Calculated properties

DFT-PBEsol run on Al3Ga3NP3As2 (space group Pm) finished: formation energy per atom = -0.4 eV per atom
DFT-HSE06 run on Li4Si2Se5S (space group Cm) (remark: doubtful: it includes the strain energy of another functional's geometry) finished: formation energy per atom = -1.0 eV per atom
DFT-r2SCAN run on RhAu2Zn3 (space group P4/mmm) finished: formation energy per atom = -0.3 eV per atom
DFT-r2SCAN run on Ga2PBi (space group I-42d) finished: formation energy per atom = -0.2 eV per atom
optPBE-vdW run on Hf2Zr2TiSe10 (space group Cm), ultrathin sheet, thickness 1 layer (remark: doubtful: it includes the strain energy of another functional's geometry) finished: formation energy per atom = -1.2 eV per atom
DFT-PBEsol run on SrPb3Sb2O (space group Imm2) finished: formation energy per atom = -0.6 eV per atom
PET-OMat-S (machine-learned potential) run on Cs2CaCdI6 (space group P-3m1) finished: formation energy per atom = -1.4 eV per atom
r2SCAN+rVV10 run on HfRuNiSi2 (space group I-4m2) (remark: doubtful: it includes the strain energy of another functional's geometry) finished: formation energy per atom = -0.8 eV per atom
PET-OMAD-S+D3(BJ) (machine-learned potential) run on Cd2GeAs4 (space group Pnma) finished: formation energy per atom = 0.0 eV per atom
PET-OMat-S (machine-learned potential) run on InGa2NAs2 (space group Imm2) finished: formation energy per atom = -0.1 eV per atom
DFT-r2SCAN run on TlTaF6 (space group R-3m) (remark: doubtful: it includes the strain energy of another functional's geometry) finished: formation energy per atom = -3.2 eV per atom
GAM run on La8Ga6AlTl (space group Fmm2) (remark: doubtful: it includes the strain energy of another functional's geometry) finished: formation energy per atom = -0.3 eV per atom
DFT-r2SCAN run on Sr3Cu2Ga7 (space group C2/m) finished: formation energy per atom = -0.4 eV per atom
TM run on ScAu3 (space group Pmmn) finished: formation energy per atom = -0.6 eV per atom
DFT (LDA) run on LaBi3 (space group I4/mmm) (remark: doubtful: it includes the strain energy of another functional's geometry) finished: formation energy per atom = -0.6 eV per atom
DFT-PBEsol run on Mg2ZnSi (space group Amm2) finished: formation energy per atom = -0.1 eV per atom
DFT-HSE06 run on CaTiIr2Ge (space group I-4m2) (remark: doubtful: it includes the strain energy of another functional's geometry) finished: formation energy per atom = -0.8 eV per atom
DFT-r2SCAN run on Hf4NbN4 (space group I4/m) finished: formation energy per atom = -1.7 eV per atom
WC run on LuCuPbSe3 (space group Cmcm) finished: formation energy per atom = -1.0 eV per atom
DFT-HSE06 run on Ti6Sn2O (space group P-3m1) (remark: doubtful: it includes the strain energy of another functional's geometry) finished: formation energy per atom = -0.9 eV per atom
DFT-r2SCAN run on TiTa2Mo6 (space group P-31m) finished: formation energy per atom = -0.1 eV per atom
DFT (LDA) run on Y2C (space group Fd-3m) (remark: doubtful: it includes the strain energy of another functional's geometry) finished: formation energy per atom = -0.3 eV per atom
DFT-r2SCAN run on ZrTa2WC4 (space group I-4m2) finished: formation energy per atom = -0.6 eV per atom
DFT (LDA) run on Y5Te (space group P4/mmm) (remark: doubtful: it includes the strain energy of another functional's geometry) finished: formation energy per atom = -0.4 eV per atom